thortveitite-type indium digermanate, Bi_Ge defect, 1 in 6; DD-RSH-CAM; computed gap between filled and empty levels: 2.705 eV; net spin moment of the cell: 1 μB; largest spin moment on one atom: 0.301 μB
ilmenite cadmium metastannate [R3̄], Ag_Sn defect, 12.5% Ag; MVS; computed gap between filled and empty levels: 0.000 eV